DFT results

Q: What does DFT-r2SCAN give for tetragonal CaAg6Al2 in P4/mmm?
A: The density is 7.10 g/cm^3, the signed distance to the hull of all other phases (positive above) is 68 meV/atom, the E_coh is 3.06 eV/atom and the Fermi-level density of states is 0.34 per eV per atom.

Task: estimate the DFT-r2SCAN result for orthorhombic Th2CoC in Cmcm.
Answer: density 11.24 g/cm^3, signed distance to the hull of all other phases (positive above) 9 meV/atom, E_coh 6.35 eV/atom and Fermi-level density of states 0.58 per eV per atom

Q: What does DFT-r2SCAN give for trigonal BaAg2S2 in P-3m1?
A: The density is 5.75 g/cm^3, the signed distance to the hull of all other phases (positive above) is 19 meV/atom and the E_coh is 3.79 eV/atom.

Q: What does DFT-r2SCAN give for tetragonal SrPtGe3 in I4mm?
A: The density is 8.07 g/cm^3, the signed distance to the hull of all other phases (positive above) is -25 meV/atom, the E_coh is 4.48 eV/atom and the Fermi-level density of states is 0.30 per eV per atom.

Task: estimate the DFT-r2SCAN result for orthorhombic YPdCd2 in Cmcm.
Answer: density 8.10 g/cm^3, signed distance to the hull of all other phases (positive above) -20 meV/atom, E_coh 3.18 eV/atom and Fermi-level density of states 0.40 per eV per atom

Q: What does DFT-r2SCAN give for orthorhombic Li5ScO4 in Pbca?
A: The density is 2.39 g/cm^3, the signed distance to the hull of all other phases (positive above) is 70 meV/atom and the E_coh is 4.75 eV/atom.

In the lab, CaCu (α, Pnma) shows a density of 3.52 g/cm³ (X-ray diffraction).
Q: What does DFT-r2SCAN give for orthorhombic CaCu in Cmcm?
A: The density is 3.65 g/cm^3, the E_coh is 3.10 eV/atom and the Fermi-level density of states is 0.529 per eV per atom.

Q: What does r²SCAN+rVV10 give for rhombohedral Ge5Te6 in R-3m?
A: The density is 6.29 g/cm^3, the signed distance to the hull of all other phases (positive above) is 24 meV/atom, the E_coh is 3.23 eV/atom and the Fermi-level density of states is 0.51 per eV per atom.

Q: What does DFT-r2SCAN give for LaMg3Mn2O8 in Amm2?
A: The density is 4.73 g/cm^3, the signed distance to the hull of all other phases (positive above) is 357 meV/atom, the E_coh is 5.19 eV/atom and the Fermi-level density of states is 0.06 per eV per atom.

Q: What does DFT-r2SCAN give for rhombohedral Cu6Ge in R-3?
A: The density is 9.02 g/cm^3, the signed distance to the hull of all other phases (positive above) is 9 meV/atom, the E_coh is 3.88 eV/atom and the Fermi-level density of states is 0.24 per eV per atom.

Q: What does DFT-r2SCAN give for tetragonal Li2BrCl in P4/mmm?
A: The density is 2.87 g/cm^3, the signed distance to the hull of all other phases (positive above) is 19 meV/atom and the E_coh is 3.33 eV/atom.

Task: estimate the r²SCAN+U result for CrVO4-type VPO4 in Cmcm.
Answer: density 3.75 g/cm^3 and signed distance to the hull of all other phases (positive above) -46 meV/atom

Task: estimate the DFT-r2SCAN result for trigonal Mg2In2S5 in P-3m1.
Answer: density 3.55 g/cm^3, signed distance to the hull of all other phases (positive above) 33 meV/atom and E_coh 3.71 eV/atom

Task: estimate the r²SCAN+U result for triclinic CoCr8Hf7F48 in P-1.
Answer: density 4.56 g/cm^3, signed distance to the hull of all other phases (positive above) 70 meV/atom and Fermi-level density of states 0.30 per eV per atom

Task: estimate the revTPSS result for orthorhombic Pd4Au3 in Immm.
Answer: density 15.51 g/cm^3 and Fermi-level density of states 0.99 per eV per atom

Task: estimate the r²SCAN+U result for monoclinic Na2MnSiO4 (sodium manganese silicate) in Pc.
Answer: density 3.06 g/cm^3 and signed distance to the hull of all other phases (positive above) -14 meV/atom

Task: estimate the vdW-DF3-opt2 result for tetragonal Nb3Se2 in I4/mmm.
Answer: density 7.49 g/cm^3, signed distance to the hull of all other phases (positive above) 26 meV/atom and Fermi-level density of states 0.40 per eV per atom

Task: estimate the DFT-PBEsol result for orthorhombic HfTi3N2 in Amm2.
Answer: density 7.57 g/cm^3, signed distance to the hull of all other phases (positive above) 27 meV/atom and Fermi-level density of states 0.47 per eV per atom

Q: What does DFT-r2SCAN give for L21 TbPd2Sn?
A: The density is 10.55 g/cm^3, the signed distance to the hull of all other phases (positive above) is 23 meV/atom and the Fermi-level density of states is 0.48 per eV per atom.

Q: What does r²SCAN+rVV10 give for rhombohedral La6TaO12 in R-3?
A: The density is 6.62 g/cm^3, the signed distance to the hull of all other phases (positive above) is 56 meV/atom, the E_coh is 7.15 eV/atom and the Fermi-level density of states is 0.51 per eV per atom.

Task: estimate the optB86b-vdW result for ScAsTe in Pnma.
Answer: density 6.19 g/cm^3 and signed distance to the hull of all other phases (positive above) -23 meV/atom

Task: estimate the DFT-r2SCAN result for tetragonal MnCo5Ga2 in P4/mmm.
Answer: density 8.74 g/cm^3, signed distance to the hull of all other phases (positive above) 43 meV/atom, E_coh 4.22 eV/atom and Fermi-level density of states 0.41 per eV per atom

Task: estimate the DFT-r2SCAN result for tetragonal IrAl5 in I4/mcm.
Answer: density 5.45 g/cm^3, signed distance to the hull of all other phases (positive above) 10 meV/atom, E_coh 4.67 eV/atom and Fermi-level density of states 0.26 per eV per atom

Q: What does DFT-r2SCAN give for monoclinic TiAs2O7 (titanium pyroarsenate) in C2/c?
A: The density is 4.07 g/cm^3, the signed distance to the hull of all other phases (positive above) is 5 meV/atom and the E_coh is 4.88 eV/atom.

Q: What does DFT-r2SCAN give for hexagonal Ta3AlB8 in P6/mmm?
A: The density is 10.18 g/cm^3, the signed distance to the hull of all other phases (positive above) is 116 meV/atom, the E_coh is 6.91 eV/atom and the Fermi-level density of states is 0.27 per eV per atom.

Q: What does r²SCAN+rVV10 give for Sc3Mg2 in Cmcm?
A: The density is 2.60 g/cm^3, the E_coh is 3.28 eV/atom and the Fermi-level density of states is 1.028 per eV per atom.

Task: estimate the DFT-r2SCAN result for orthorhombic ZrTa9Si6 in Amm2 (no spin).
Answer: density 12.10 g/cm^3, E_coh 7.18 eV/atom and Fermi-level density of states 0.463 per eV per atom

Task: estimate the r²SCAN+rVV10 result for tetragonal SrAgSF in P4/nmm.
Answer: density 5.53 g/cm^3, signed distance to the hull of all other phases (positive above) -28 meV/atom and E_coh 4.57 eV/atom

Task: estimate the DFT-r2SCAN result for orthorhombic CaC2O4 (calcium oxalate) in Pmna.
Answer: density 1.95 g/cm^3, signed distance to the hull of all other phases (positive above) 70 meV/atom and E_coh 6.06 eV/atom

Task: estimate the DFT-PBEsol result for OsZn15Sn16Sb32 in P-4.
Answer: density 5.83 g/cm^3, signed distance to the hull of all other phases (positive above) 44 meV/atom and Fermi-level density of states 0.08 per eV per atom

Task: estimate the DFT-r2SCAN result for hexagonal CaIn2 in P63/mmc.
Answer: density 5.52 g/cm^3, signed distance to the hull of all other phases (positive above) -119 meV/atom, E_coh 2.89 eV/atom and Fermi-level density of states 0.12 per eV per atom

Q: What does DFT-r2SCAN give for Y3Ni6Ge2 in Im-3m?
A: The density is 7.42 g/cm^3, the signed distance to the hull of all other phases (positive above) is 36 meV/atom, the E_coh is 4.93 eV/atom and the Fermi-level density of states is 0.30 per eV per atom.